{"formula": "(101)-oriented alpha-cristobalite SiO2 with a silanol number of 4.9 OH/nm2 (all single silanols)", "case": "reaction O-Zr(C5H5)(NMe2)(OH)* + H2O → O-Zr(C5H5)(OH)2* + HNMe2 (co-reactant's ligand exchange; following O-H* + ZrCp(NMe2)3 → O-Zr(C5H5)(NMe2)2* + HNMe2 and then O-Zr(C5H5)(NMe2)2* + H2O → O-Zr(C5H5)(NMe2)(OH)* + HNMe2; the grafted Zr is bonded to one O of the surface), cell area 1.63 nm²", "xc": "r2SCAN+rVV10", "remark": "not checked against measurements", "adsorption energy E_ads of the reactant (negative = exothermic) [eV]": -0.78, "energy of reaction ΔEr (reactants and products both separated) [eV]": -0.53, "energy of the adsorbed products relative to the separated reactants, prior to desorption [eV]": -1.39, "desorption energy E_des of the gaseous product [eV]": 0.86}